GeSi$_3$O$_8$ (Immm) / GGA-PBEsol / effective mass of electrons 0.42 mₑ
CaMg$_2$Bi$_2$ (P$\bar{3}$m1), under biaxial strain of +0.5% in the (0001) plane / GGA-PBEsol / effective mass of electrons 0.04 mₑ